DFT results

compound  symmetry  case  functional  result
Cs2AsF5  I4mm  (100) surface, 13.2 Å film  HSE  electron affinity χ 1.17 eV
BaPt$_{2}$Zn$_{4}$  -  film, in (100) orientation,, about 8 Å thick, orientation given in the ordered crystal's axes, with gallium in place of the outermost zinc  LDA  work function Φ 3.87 eV
GdCuO$_{2}$  No. 166  (11$\bar{2}$0) face, film thickness 7.2 Å  GGA-PBEsol  maximum local spin moment 6.820 μ_B
TiIr$_{5}$  No. 65  (010) face, film thickness 11.6 Å  GGA-PBEsol  surface formation energy 3.02 J m-2
Y$_{2}$ZnAl  No. 225  magnesium dopant on a zinc site, on 1 of 8 sublattice sites  r2SCAN+D3(BJ)-ATM  DOS near E$_{F}$ (about ±0.4 eV) 0.561 states/eV per atom
K$_{4}$RuN$_{6}$O$_{12}$  No. 148  neutral ruthenium self-interstitial, periodic cell with 46 atoms  HSE  calculated widest DOS gap near the Fermi level E$_{F}$ 2.252 eV; calculated occupied-unoccupied gap 2.252 eV
Sc$_{2}$TiN$_{3}$  No. 139  -  GGA-PBEsol  DOS near E$_{F}$ (about ±0.4 eV) 0.225 states/eV per atom
Nb3Ni  Pm-3n  neutral Nb vacancy, 32-atom cell  BEEF-vdW  DOS near E$_{F}$ (about ±0.4 eV) 1.099 states/eV per atom